Calculated properties

According to DFT (PBE), a (110) surface slab of iron platinum (about 8 Å thick, with Ni for the outermost Fe) has a net magnetization of 1.1 μ_B/atom.

At the DFT (PBE) level, the (010) facet of O4TiV (Cmmm, no. 65) (13.2 Å film) shows a net magnetization of 0.2 μ_B/atom.

According to DFT (PBEsol), the (111) facet of face-centered cubic cobalt (18.3 Å film) has a net magnetization of 1.7 μ_B/atom.

At the vdW-DF2 level, a sheet of CrBr3 (R-3) (1 layer) shows a net magnetization of 0.8 μ_B/atom.

At the DFT (PBE) level, Co2NPd2 (P4/mmm, no. 123) shows a net magnetization of 0.7 μ_B/atom.

According to DFT (PBE), NiAs-type chromium antimonide has a net magnetization of 1.4 μ_B/atom.

At the DFT (PBE) level, the (0001) surface of ilmenite NiTiO3 (R-3) (4.6 Å film) shows a net magnetization of 0.4 μ_B/atom.

At the revPBE level, the (100) facet of Fe4Ni (C2/m, no. 12) (11.5 Å film) shows a net magnetization of 2.2 μ_B/atom.

According to DFT (PBEsol), the (100) surface of Fe3CoNi3 (Imm2) (4.9 Å film) has a net magnetization of 1.7 μ_B/atom.

According to DFT (PBEsol), a (001) surface slab of CoPt (about 9 Å thick ({311} on the underlying cubic axes), with Ir for the outermost Pt) has a net magnetization of 1.2 μ_B/atom.

According to DFT (PBE), the (010) facet of Co2Rh (Immm, no. 71) (7.2 Å film) has a net magnetization of 1.5 μ_B/atom.

At the DFT (PBEsol) level, the (10-10) surface of MgNi2O3 (P-3m1) (7.7 Å film) (remark: doubtful) shows a net magnetization of 0.0 μ_B/atom.

At the DFT (PBE) level, Co3Rh (P-6m2, no. 187) shows a net magnetization of 1.4 μ_B/atom.

According to DFT (LDA), the (110) facet of L21 Fe2MnSi (7.7 Å film) has a net magnetization of 0.5 μ_B/atom.

According to DFT (PBE), the (100) facet of CuNi3 (I4/mmm, no. 139) (3.5 Å film) has a net magnetization of 0.5 μ_B/atom.

According to DFT (PBEsol), the (110) facet of Ag2CoCu (P4mm, no. 99) (3.8 Å film) has a net magnetization of 0.4 μ_B/atom.

According to WC, the (100) facet of dicobalt carbide (Pnnm, no. 58) (8.6 Å film) has a net magnetization of 0.3 μ_B/atom.

At the rVV10 level, CdCl2-type CoCl2 (R-3m) shows a net magnetization of 1.0 μ_B/atom.

At the DFT (r2SCAN) level, the (100) facet of Sr-122 (I4/mmm, no. 139) (6.0 Å film) shows a net magnetization of 1.1 μ_B/atom.

At the DFT (PBE) level, AuCu2Ti (P4/mmm, no. 123) shows a net magnetization of 0.1 μ_B/atom.

At the rev-vdW-DF2 level, a two-dimensional (2D) nanosheet of FMnO (Pnma, no. 62) (1 layer) shows a net magnetization of 1.3 μ_B/atom.

According to DFT (PBEsol), the (001) surface of CoCu3 (Cmcm) (5.3 Å film) has a net magnetization of 0.4 μ_B/atom.

At the revPBE level, HfVO4 (Cmmm) shows a net magnetization of 0.2 μ_B/atom.

According to DFT (LDA), a (001) film of Ti (about 12 Å thick, with Fe for the outermost Ti) has a net magnetization of 0.6 μ_B/atom.

According to DFT (PBEsol), the (111) surface of L12 Fe3Ga (Pm-3m) (4.2 Å film) has a net magnetization of 1.8 μ_B/atom.

At the DFT (r2SCAN) level, the (010) facet of Co2CrO6Pd3 (C2/m, no. 12) (12.8 Å film) shows a net magnetization of 0.4 μ_B/atom.

According to vdW-DF-cx, the (010) facet of CoFe5Ni2 (Cmm2, no. 35) (9.6 Å film) has a net magnetization of 2.0 μ_B/atom.

According to DFT (LDA), the (10-10) facet of C14 Laves phase Fe2Ti (11.9 Å film) has a net magnetization of 0.5 μ_B/atom.

In experiments on Fe0.6Ni0.4 (alloy, Fm-3m), the saturation moment per atom is 1.82 μB. According to WC, Fe3Ni2 (C2/m, no. 12) has a net magnetization of 1.8 μ_B/atom.

According to PBE+U, NaCrS2 (P-3m1) has a net magnetization of 0.8 μ_B/atom.

At the revPBE level, a (110) surface slab of HgSnTi2 (about 7 Å thick ({101} on the underlying tetragonal axes), with Zn for the outermost Hg) shows a net magnetization of 0.3 μ_B/atom.

According to DFT (PBEsol), MnIrGe2 (P6/mmm) has a net magnetization of 0.4 μ_B/atom.